Formula; Space group; Functional; V/N [A^3/atom]
Ba₈Sb₄OH₂; #139; PBEsol; 33.5
AgCu₄Al₅; #12; PBE; 14.9